DFT results

[r2SCAN+rVV10] monoclinic BaPt2Sb2 (C2/m): ratio of the second-largest to the largest principal plasma energy = 0.99, solar absorptivity of a planar surface = 45 %, T_vis (daylight, 200 nm thick film) = 0.00 %, −Re(ε)/Im(ε) at a wavelength of 555 nm = 0.12, 555 nm reflectivity = 45 %, variation of reflectance R with polarisation at 555 nm = 16 points
[r²SCAN] Pr3Rh7Pd2 (R-3m): ratio of the second-largest to the largest principal plasma energy = 1, solar absorptivity of a planar surface = 34 %, T_vis (daylight, 10 nm thick film) = 20 %, −Re(ε)/Im(ε) at a wavelength of 633 nm = 0.36, 633 nm reflectivity = 65 %, variation of reflectance R with polarisation at 633 nm = 10 points
[r²SCAN] orthorhombic Sc3Pt4In (Pmma): ratio of the second-largest to the largest principal plasma energy = 0.81, solar absorptivity of a planar surface = 34 %, T_vis (daylight, 10 nm thick film) = 55 %, −Re(ε)/Im(ε) at a wavelength of 633 nm = 1.17, 633 nm reflectivity = 66 %, variation of reflectance R with polarisation at 633 nm = 4 points
[r2SCAN+rVV10] trigonal Sc3Sb2Se (P-3m1): ratio of the second-largest to the largest principal plasma energy = 1, solar absorptivity of a planar surface = 57 %, T_vis (daylight, 200 nm thick film) = 0.00 %, −Re(ε)/Im(ε) at a wavelength of 555 nm = 0.00, 555 nm reflectivity = 39 %, variation of reflectance R with polarisation at 555 nm = 2 points